Simulation summary

rev-vdW-DF2 predicts that the CH$_2$CHNH$_2$ adsorbate on a Ni/Si-terminated NiSi(010) slab (bulk axes b < a < c) has a smallest bond length between C of the adsorbate and Si of the surface of 1.94 angstrom, a smallest bond length between N of the adsorbate and Ni of the surface of 2.06 angstrom, a d$_{max}$(C-H) within the adsorbate of 1.11 angstrom, an intra-adsorbate C–C bond length of 1.52 angstrom, a d_C–N of the adsorbed species of 1.49 angstrom and a d_N–H of the adsorbed species of 1.03 angstrom. rev-vdW-DF2 gives CH$_2$NC adsorbed on the Si-terminated NiSi$_2$(111) surface a smallest bond length between C of the adsorbate and Si of the surface of 1.83 angstrom, a smallest bond length between C of the adsorbate and Ni of the surface of 2.08 angstrom, a d$_{max}$(C-N) within the adsorbate of 1.45 angstrom and a d$_{max}$(C-H) within the adsorbate of 1.11 angstrom. rev-vdW-DF2 gives surface-bound CH$_2$CHCHCCH$_2$ on PtSi (011) in the b < a < c axis setting, Si-terminated a smallest bond length between C of the adsorbate and Si of the surface of 1.89 angstrom and a maximum C-C bond length within the adsorbate of 1.49 angstrom. rev-vdW-DF2 gives cyclo[CH(SiH$_3$)CHCHCHCH] on Si-terminated tetragonal MoSi$_2$(112) a smallest bond length between C of the adsorbate and Si of the surface of 2.00 angstrom, a d$_{max}$(Si-H) within the adsorbate of 1.50 angstrom, a d_Si–C of the adsorbed species of 1.89 angstrom and a maximum C-C bond length within the adsorbate of 1.56 angstrom. rev-vdW-DF2 gives COH adsorbed on the Si-terminated TaSi$_2$(10$\bar{1}$2) surface a smallest bond length between C of the adsorbate and Si of the surface of 1.91 angstrom, a smallest bond length between C of the adsorbate and Ta of the surface of 2.17 angstrom, a d_C–O of the adsorbed species of 1.39 angstrom and a d_O–H of the adsorbed species of 0.98 angstrom. rev-vdW-DF2 predicts that CH3CHCHC adsorbed on Si-terminated C54-TiSi2(111) has a smallest bond length between C of the adsorbate and Si of the surface of 1.84 angstrom, a smallest bond length between C of the adsorbate and Ti of the surface of 2.23 angstrom, a maximum C-C bond length within the adsorbate of 1.50 angstrom and a d_C–H of the adsorbed species of 1.10 angstrom. vdW-DF2 predicts that phenol adsorbed on bare CoSi2(111), ending in a Si-Co-Si trilayer (0.91 intact molecules per nm²) has a shortest C_ads–Si_surf bond distance of 2.13 angstrom.